DFT results

* Hf3S2Se3Te (space group Cm), sheet, 1 layer: vdW-DF3-opt1 calculated smallest direct gap 0.358 eV